Computed values

Q: What does r²SCAN give for La2Pt3AlSn4 (space group P-4m2)?
A: The V_zz(La) is 6.77 ×10²¹ V/m², the η_Q(La) is 0.23, the magnitude of C_Q(La) is 33.7 MHz, the position of the highest-frequency peak in the lanthanum NQR spectrum is 7.19 MHz, the V_zz(Al) is -2.17 ×10²¹ V/m² and the η_Q(Al) is 0.00.

Task: estimate the r²SCAN result for Mg4InGa (space group C2/m).
Answer: V_zz(In) 6.89 ×10²¹ V/m², η_Q(In) 0.25, magnitude of C_Q(In) 129 MHz, position of the highest-frequency peak in the indium NQR spectrum 21.3 MHz, V_zz(Ga) 3.67 ×10²¹ V/m² and η_Q(Ga) 0.97

Task: estimate the r²SCAN+rVV10 result for K5CoPoO2 (space group P4/mmm).
Answer: V_zz(O) 0.53 ×10²¹ V/m², η_Q(O) 0.00, magnitude of C_Q(O) 0.330 MHz and position of the highest-frequency peak in the oxygen NQR spectrum 0.099 MHz

Task: estimate the r²SCAN+rVV10 result for Cs3KAu2As2 (space group Pm).
Answer: V_zz(K) -0.42 ×10²¹ V/m², η_Q(K) 0.21, magnitude of C_Q(K) 0.610 MHz and position of the highest-frequency peak in the potassium NQR spectrum 0.307 MHz